PBEsol predicts that Pb₃HfZr₂O₉ [Cmmm] (remark: doubtful) has an electron effective mass of 0.29 m_e. LDA gives ScGaSi₂O₇ [C2] an electron effective mass of 0.61 m_e. PBE predicts that Pb2ZrTiO6 [Fm-3m] has an electron effective mass of 0.70 m_e. r2SCAN+rVV10 predicts that TiSnS₂Se₂ [P3m1] (remark: doubtful: the gap is so narrow that the bands may be inverted) has an electron effective mass of 0.63 m_e.